Simulation summary

KAsF6(0 1 0) slab in C2/m, 11.5 Å thick layer | r2SCAN+D4 | EA 3.3 eV
ordered In0.2Ga0.8P0.2As0.8(11-20) slab in R3m, 6.0 Å thick layer | HSE | EA 4.6 eV
SnKF3(10-11) slab in R-3, 16.0 Å thick layer | HSE | EA 1.1 eV
MoCaO4(1 1 0) slab in I41/amd, 7.8 Å thick layer | HSE | EA 3.4 eV